According to DFT-r2SCAN, Heusler GaRu2V has a volume of 13.3 Å³ per atom. At the DFT-r2SCAN level, N4TaTi4 (I4/m) shows a permittivity at 633 nm (ε1) of -11 and a permittivity at 633 nm (ε2) of 29.